Calculated properties

Q: What does HSE06+D3(BJ) give for an O vacancy with 2 N in place of 2 O beside it near the interface of amorphous HfO2 on monolayer WSe2 (depth in a-HfO2 = 2.0 Å, relative to interface 1) (remark: one site in one model; the defect moves or rebonds away from this site; includes a wider rearrangement of the stack; a lower structure may be missing; not checked against measurements)?
A: The passivation reaction energy (negative if exothermic) exchanging atoms with N2 molecules and O2 molecules (Fermi level at mid-gap of monolayer WSe2) is 7.35 eV.